Simulation summary

Q: What does r2SCAN give for Os2NaRbO8 (C2/m, no. 12)?
A: The field gradient Vzz (Rb) is -6.32 ×10²¹ V/m², the field gradient's asymmetry (Rb) is 0.04, the quadrupole coupling size (Rb) is 20.4 MHz, the highest NQR line (Rb) is 10.2 MHz, the field gradient Vzz (Na) is -0.24 ×10²¹ V/m² and the field gradient's asymmetry (Na) is 0.57.